Computed values

- YTa3O9 (space group P21/m), start: r²SCAN, carriers: holes: G0W0 from r²SCAN minimum directional hole effective mass (G₀W₀) 1.00 m_0, maximum directional hole effective mass (G₀W₀) 9.24 m_0, assured valence-band density of states effective mass in the G0W0 approximation 2.20 m_0, hole Fermi-surface complexity factor from one-shot GW 1.7, assured hole complexity factor (G0W0) 1.6
- ordered Mg0.5Zn0.5S (space group Pna21, no. 33), start: r²SCAN, carriers: holes: G0W0 from r²SCAN minimum directional hole effective mass (G₀W₀) 1.50 m_0, maximum directional hole effective mass (G₀W₀) 1.74 m_0, assured valence-band density of states effective mass in the G0W0 approximation 2.08 m_0, hole Fermi-surface complexity factor from one-shot GW 1.4, assured hole complexity factor (G0W0) 1.4
- Bi1 Sb1 Se3 (space group Pnma, no. 62), start: r²SCAN, carriers: holes: G0W0 from r²SCAN minimum directional hole effective mass (G₀W₀) 0.91 m_0, maximum directional hole effective mass (G₀W₀) 1.88 m_0, assured valence-band density of states effective mass in the G0W0 approximation 2.82 m_0, hole Fermi-surface complexity factor from one-shot GW 3.2, assured hole complexity factor (G0W0) 3.2
- Ba3Sc4O9 (space group R-3), start: r²SCAN, carriers: holes: G0W0 from r²SCAN minimum directional hole effective mass (G₀W₀) 1.39 m_0, maximum directional hole effective mass (G₀W₀) 4.19 m_0, assured valence-band density of states effective mass in the G0W0 approximation 1.69 m_0, hole Fermi-surface complexity factor from one-shot GW 1.1, assured hole complexity factor (G0W0) 1.1
- CaBi2Ta2O9 (space group I4/mmm), start: r²SCAN, carriers: holes: G0W0 from r²SCAN minimum directional hole effective mass (G₀W₀) 2.23 m_0, maximum directional hole effective mass (G₀W₀) 15.88 m_0, assured valence-band density of states effective mass in the G0W0 approximation 4.46 m_0, hole Fermi-surface complexity factor from one-shot GW 5.2, assured hole complexity factor (G0W0) 1.3
- ZrSnO3 (space group R-3), start: r²SCAN, carriers: holes: G0W0 from r²SCAN minimum directional hole effective mass (G₀W₀) 0.54 m_0, maximum directional hole effective mass (G₀W₀) 0.57 m_0, assured valence-band density of states effective mass in the G0W0 approximation 0.55 m_0, hole Fermi-surface complexity factor from one-shot GW 1.0, assured hole complexity factor (G0W0) 1.0
- Ag1 In1 Se3 Zn1 (space group C2221, no. 20), start: r²SCAN, carriers: holes: G0W0 from r²SCAN minimum directional hole effective mass (G₀W₀) 0.42 m_0, maximum directional hole effective mass (G₀W₀) 0.79 m_0, assured valence-band density of states effective mass in the G0W0 approximation 0.53 m_0, hole Fermi-surface complexity factor from one-shot GW 0.9, assured hole complexity factor (G0W0) 0.9
- InGaSeS2 (space group Cmc21), start: r²SCAN, carriers: holes: G0W0 from r²SCAN minimum directional hole effective mass (G₀W₀) 0.62 m_0, maximum directional hole effective mass (G₀W₀) 1.45 m_0, assured valence-band density of states effective mass in the G0W0 approximation 2.34 m_0, hole Fermi-surface complexity factor from one-shot GW 4.8, assured hole complexity factor (G0W0) 3.9